First-principles data

Formula & Symmetry & Functional & Result \\
\hline
LaPd₂In₃ & P6/mmm & r²SCAN & states at the Fermi level per eV per atom of its element (La 5d) 0.74; states at the Fermi level per eV per atom of its element (La 4f) 0.089; states at the Fermi level per eV per atom of its element (Pd 4d) 0.20; states at the Fermi level per eV per atom of its element (In 5s) 0.031; states at the Fermi level per eV per atom of its element (In 5p) 0.40 \\
Mn₂AsTe₂ & R-3m & r²SCAN+rVV10 & states at the Fermi level per eV per atom of its element (Mn 3d) 0.16; states at the Fermi level per eV per atom of its element (As 4s) 0.016; states at the Fermi level per eV per atom of its element (As 4p) 0.30; states at the Fermi level per eV per atom of its element (Te 5s) 0.006; states at the Fermi level per eV per atom of its element (Te 5p) 0.58 \\
SrCaAuZn & Amm2 & r²SCAN & states at the Fermi level per eV per atom of its element (Sr 4d) 0.72; states at the Fermi level per eV per atom of its element (Ca 3d) 0.52; states at the Fermi level per eV per atom of its element (Au 5d) 0.043; states at the Fermi level per eV per atom of its element (Zn 3d) 0.005 \\
Y3FeSn3 & C2/m & r²SCAN & states at the Fermi level per eV per atom of its element (Y 4d) 0.57; states at the Fermi level per eV per atom of its element (Fe 3d) 0.67; states at the Fermi level per eV per atom of its element (Sn 5s) 0.010; states at the Fermi level per eV per atom of its element (Sn 5p) 0.17 \\
MgPt6Al & P4/mmm & r²SCAN & states at the Fermi level per eV per atom of its element (Pt 5d) 0.81; states at the Fermi level per eV per atom of its element (Al 3p) 0.11 \\
Sc₃ZrSn₂ & P-4m2 & r²SCAN & states at the Fermi level per eV per atom of its element (Sc 3d) 0.32; states at the Fermi level per eV per atom of its element (Zr 4d) 0.20; states at the Fermi level per eV per atom of its element (Sn 5s) 0.002; states at the Fermi level per eV per atom of its element (Sn 5p) 0.15 \\
TbCo₂In & Pmma & r²SCAN & states at the Fermi level per eV per atom of its element (Tb 5d) 0.59; states at the Fermi level per eV per atom of its element (Co 3d) 0.63; states at the Fermi level per eV per atom of its element (In 5s) 0.022; states at the Fermi level per eV per atom of its element (In 5p) 0.24 \\
SrNi₄B & P6/mmm & r²SCAN & states at the Fermi level per eV per atom of its element (Sr 4d) 0.14; states at the Fermi level per eV per atom of its element (Ni 3d) 0.59; states at the Fermi level per eV per atom of its element (B 2p) 0.18 \\
MnRhSe₂ & Pmm2 & r²SCAN+rVV10 & states at the Fermi level per eV per atom of its element (Mn 3d) 0.55; states at the Fermi level per eV per atom of its element (Rh 4d) 1.18; states at the Fermi level per eV per atom of its element (Se 4p) 0.54 \\
La₆Ni₂Ir & P2₁/c & r²SCAN & states at the Fermi level per eV per atom of its element (La 5d) 0.97; states at the Fermi level per eV per atom of its element (La 4f) 0.089; states at the Fermi level per eV per atom of its element (Ni 3d) 0.22; states at the Fermi level per eV per atom of its element (Ir 5d) 0.16 \\
Ni₁₅AlGe₄ & P4/mmm & r²SCAN & states at the Fermi level per eV per atom of its element (Ni 3d) 0.67; states at the Fermi level per eV per atom of its element (Al 3p) 0.047; states at the Fermi level per eV per atom of its element (Ge 4s) 0.006; states at the Fermi level per eV per atom of its element (Ge 4p) 0.066 \\
Ca₂Pd₃PtAs₄ & P-4m2 & r²SCAN & states at the Fermi level per eV per atom of its element (Ca 3d) 0.27; states at the Fermi level per eV per atom of its element (Pd 4d) 0.28; states at the Fermi level per eV per atom of its element (Pt 5d) 0.49; states at the Fermi level per eV per atom of its element (As 4s) 0.047; states at the Fermi level per eV per atom of its element (As 4p) 0.43 \\
Sc₂ZrFe₉ & R-3m & r²SCAN & states at the Fermi level per eV per atom of its element (Sc 3d) 0.34; states at the Fermi level per eV per atom of its element (Zr 4d) 0.38; states at the Fermi level per eV per atom of its element (Fe 3d) 0.45 \\
Zr3Pd2Ga4 & C2/m & r²SCAN & states at the Fermi level per eV per atom of its element (Zr 4d) 1.10; states at the Fermi level per eV per atom of its element (Pd 4d) 0.39; states at the Fermi level per eV per atom of its element (Ga 4s) 0.026; states at the Fermi level per eV per atom of its element (Ga 4p) 0.24 \\
Pu₇AsBr₁₂ & R-3 & r²SCAN+U & states at the Fermi level per eV per atom of its element (Pu 6d) 0.23; states at the Fermi level per eV per atom of its element (Pu 5f) 1.40; states at the Fermi level per eV per atom of its element (As 4s) 0.001; states at the Fermi level per eV per atom of its element (As 4p) 0.077; states at the Fermi level per eV per atom of its element (Br 4p) 0.028 \\
FeCoRuAl & F-43m & r²SCAN & states at the Fermi level per eV per atom of its element (Fe 3d) 0.18; states at the Fermi level per eV per atom of its element (Co 3d) 1.07; states at the Fermi level per eV per atom of its element (Ru 4d) 0.76; states at the Fermi level per eV per atom of its element (Al 3p) 0.12 \\